Within r2SCAN meta-GGA, the (001) orthorhombic Zr(SO₄)₂ surface (space group Pnma, orthorhombic) (top layer half a layer of O, then O, SO₂, O, Zr, S, O, 2 O, 2 O, O, S, Zr, O, SO₂, O and 2 O) is found to have an outward displacement of the outermost O atoms relative to the slab centre of 0.14 Å.
Within r2SCAN meta-GGA, the (100) cubic Laves phase SrAl₂ surface (top layer half a layer of Al, then Sr) is found to have an outward displacement of the outermost Al atoms relative to the slab centre of -0.36 Å.
the (011̄2) calcite-type ScBO₃ surface (top layer half a layer of O, then half a layer of BO, half a layer of O and Sc) was studied in r2SCAN meta-GGA, where its outward displacement of the outermost O atoms relative to the slab centre equals -1.89 Å.
Within r2SCAN meta-GGA, the (001) monoclinic Ag₂MnCr₂Se₆ surface (space group C2/m, monoclinic) (top layer half a layer of Ag, then 3 Se) is found to have an outward displacement of the outermost Ag atoms relative to the slab centre of -0.46 Å.
the (101̄0) beta-NaCaAlF₆ surface (top layer F, then F, F and Ca) was studied in r2SCAN meta-GGA, where its outward displacement of the outermost F atoms relative to the slab centre equals -0.07 Å.
the (130) orthorhombic Na₂LiGaAs₂ surface (space group Cmce, orthorhombic) (top layer Na, then As, Na, LiGa, As, Na and As) was studied in r2SCAN meta-GGA, where its outward displacement of the outermost Na atoms relative to the slab centre equals -0.14 Å.
the (213̄0) 4H-ZnS surface (top layer ZnS, then Zn₂S₂) was studied in r2SCAN meta-GGA, where its outward displacement of the outermost Zn atoms relative to the slab centre equals -0.51 Å and its outward displacement of the outermost S atoms relative to the slab centre equals 0.10 Å.
the (011) orthorhombic LiTaO₃ surface (space group Pnma, orthorhombic) (top layer half a layer of O, then half a layer of Li, half a layer of O and TaO) was studied in r2SCAN meta-GGA, where its outward displacement of the outermost O atoms relative to the slab centre equals -0.17 Å.